| compound | system | functional | remark | result |
|---|---|---|---|---|
| the reaction Ru(dmbd)(CO)3* → Ru(CO)3* + dmbd* on Ru(0001) | dmbd: 2,3-dimethylbutadiene | rev-vdW-DF2 | this method missed its lab check; a ligand is bound by another atom than usual; the path may rise further; only an estimate, as no saddle converged | activation energy (Ea) relative to the adsorbed reactant state 1.27 eV |
| NH3* → NH2* + H* on Mo(110) already carrying 7.1 × 10¹⁴ CO/cm² | 1.12 nm² cell | r2SCAN+rVV10//rev-vdW-DF2 | the same calculation in rev-vdW-DF2 missed its lab check on clean surfaces' barriers; the layer rearranges into a higher form than its reference, and a lower one may exist | activation energy (Ea) relative to the adsorbed reactant state 1.07 eV; transition-state energy relative to the separately adsorbed products 1.46 eV; TS energy shift, covered minus clean surface, gas-referenced -0.11 eV |
| reaction AlCpI* → AlI* + (Cp)* on Al/Sc-terminated Al3Sc(111) | - | rev-vdW-DF2 | this method missed its lab check | activation energy (Ea) relative to the adsorbed reactant state 0.29 eV |
| the reaction CH3CH* → CH2CH* + H* on N-terminated ε-TaN(10-11) | - | rev-vdW-DF2 | this method missed its lab check; the barrier may be too low, as DFT didn't follow the whole path | activation energy (Ea) relative to the adsorbed reactant state 0.58 eV |
| dissociation of Mo(NH)F3* into MoF3* and NH* on Mo/N-terminated β-Mo2N(001) | - | rev-vdW-DF2 | this method missed its lab check | activation energy (Ea) relative to the adsorbed reactant state 1.66 eV |
| SiICH2CHCH2* → CH2CHCH2* + SiI* on Ni-terminated δ-Ni2Si(100) (lattice parameters b < a < c) | - | RPBE//rev-vdW-DF2 | the saddle has no imaginary mode on a rigid slab; an earlier saddle may be higher | activation energy (Ea) relative to the adsorbed reactant state 0.83 eV |
| elementary step Si3H8* → SiH3SiH2SiH2* + H* on the Ru/Si-terminated (110) surface of RuSi in the CsCl structure type | - | optB88-vdW//rev-vdW-DF2 | the same calculation in rev-vdW-DF2 missed its lab check; an adsorbate has partly split; the surface itself rearranges; it probably has a faster way to split | activation energy (Ea) relative to the adsorbed reactant state 0.65 eV |
| reaction Rh(cod)* → Rh* + cod* on Rh(111) | cod: 1,5-cyclooctadiene | r2SCAN+rVV10//rev-vdW-DF2 | the same calculation in rev-vdW-DF2 missed its lab check; a much lower path may exist; DFT didn't follow the whole path; the slab's lower magnetic state isn't used | activation energy (Ea) relative to the adsorbed reactant state 1.32 eV |
| elementary step SiH3N(CH3)2* + * → N(CH3)2* + SiH3* on Si-terminated CoSi2(111) | - | r2SCAN+rVV10//rev-vdW-DF2 | the same calculation in rev-vdW-DF2 missed its lab check; the surface itself rearranges; only an estimate, as no saddle converged | activation energy (Ea) relative to the adsorbed reactant state 0.73 eV; Ea,app (from the gas-phase reactant) -0.42 eV |
| reaction Al(N(CH3)2)(Cp)* → Al(Cp)* + N(CH3)2* on Al-terminated θ-CuAl2(001) | - | RPBE//rev-vdW-DF2 | - | activation energy (Ea) relative to the adsorbed reactant state 0.69 eV |
| the reaction MoO2Cl2* → MoO2Cl* + Cl* on Si-terminated tetragonal MoSi2(112) precovered with 4.8 Cl per nm² | 1.24 nm² cell | optB88-vdW//rev-vdW-DF2 | the same calculation in rev-vdW-DF2 missed its lab check on clean surfaces' barriers; the surface itself rearranges; the layer rearranges into a higher form than its reference, and a lower one may exist | activation energy (Ea) relative to the adsorbed reactant state 0.26 eV; Ea,app (from the gas-phase reactant) -1.36 eV; TS energy shift, covered minus clean surface, gas-referenced 1.44 eV |
| surface reaction (CH3)2NNH2_ads → N(CH3)2_ads + NH2_ads over Cu(111) | - | rev-vdW-DF2 | this method missed its lab check | activation energy (Ea) relative to the adsorbed reactant state 0.88 eV; Ea,app (from the gas-phase reactant) -0.02 eV |
| bond-breaking step that turns adsorbed CH3NCH2 into adsorbed CH3NCH plus hydrogen adatom on Al/Rh-terminated RhAl(110) | - | optB88-vdW//rev-vdW-DF2 | the same calculation in rev-vdW-DF2 missed its lab check | activation energy (Ea) relative to the adsorbed reactant state 0.36 eV; Ea,app (from the gas-phase reactant) -0.96 eV |
| the reaction CH3I* → CH3* + I* on W(110) | - | r2SCAN+rVV10//rev-vdW-DF2 | the same calculation in rev-vdW-DF2 missed its lab check | activation energy (Ea) relative to the adsorbed reactant state 0.26 eV; Ea,app (from the gas-phase reactant) -1.17 eV |
| decomposition of surface-bound CH3NCH2 to surface-bound CH3NCH and hydrogen adatom on Ir(111) | - | r2SCAN+rVV10//rev-vdW-DF2 | the same calculation in rev-vdW-DF2 missed its lab check | activation energy (Ea) relative to the adsorbed reactant state 0.72 eV; Ea,app (from the gas-phase reactant) -1.55 eV |
| decomposition of adsorbed Al(iPr-amd)(CH3)2 to adsorbed Al(CH3)2 and adsorbed N,N'-diisopropylacetamidinate on the NiAl(110) surface terminated by both aluminum and nickel | iPr-amd: N,N'-diisopropylacetamidinate | rev-vdW-DF2 | this method missed its lab check | activation energy (Ea) relative to the adsorbed reactant state 0.09 eV; Ea,app (from the gas-phase reactant) -0.73 eV |
| the reaction SiH2F2* → SiHF2* + H* on Si-terminated TaSi2(10-12) | - | rev-vdW-DF2 | this method missed its lab check | activation energy (Ea) relative to the adsorbed reactant state 0.09 eV; Ea,app (from the gas-phase reactant) -0.72 eV |
| reaction cyclo[C(CCH2)CCHCHCH]* → cyclo[CCCHCHCH]* + CH2C* on Si-terminated NiSi2(111) | - | RPBE//rev-vdW-DF2 | - | activation energy (Ea) relative to the adsorbed reactant state 1.63 eV |
| the reaction Ti(N(CH3)2)2Cl* → Ti(N(CH3)2)2* + Cl* on Al-terminated γ-TiAl(110) | - | rev-vdW-DF2 | this method missed its lab check | activation energy (Ea) relative to the adsorbed reactant state 0.52 eV |
| decomposition of surface-bound SiCl3 to surface-bound SiCl2 and chlorine adatom on Ni(111) | - | RPBE//rev-vdW-DF2 | - | activation energy (Ea) relative to the adsorbed reactant state 0.06 eV |
| surface reaction CNH2_ads → NH2_ads + C_ads at the Al/Ir-terminated (110) surface of IrAl | - | rev-vdW-DF2 | this method missed its lab check; the surface itself rearranges | activation energy (Ea) relative to the adsorbed reactant state 1.68 eV |
| reaction SiH3N(CH3)2* → N(CH3)2* + SiH3* on Si-terminated IrSi(011) (axes b < a < c) precovered with 3.8 PF3 per nm² | 1.57 nm² cell | optB88-vdW//rev-vdW-DF2 | the same calculation in rev-vdW-DF2 missed its lab check on clean surfaces' barriers; only an estimate, as no saddle converged | activation energy (Ea) relative to the adsorbed reactant state 1.49 eV; Ea,app (from the gas-phase reactant) 0.62 eV |
| bond-breaking step that turns adsorbed Ti(NH)F into adsorbed TiNF plus hydrogen adatom on N/Ti-terminated TiN(100) | - | rev-vdW-DF2 | this method missed its lab check; the barrier may be too low, as DFT didn't follow the whole path; the top lies below the separated reactants or products | activation energy (Ea) relative to the adsorbed reactant state 1.01 eV |
| the reaction CH3CCHCCH2* → CH3CCHCCH* + H* on Ni/Si-terminated NiSi(111) | - | optB88-vdW//rev-vdW-DF2 | the same calculation in rev-vdW-DF2 missed its lab check | activation energy (Ea) relative to the adsorbed reactant state 0.99 eV |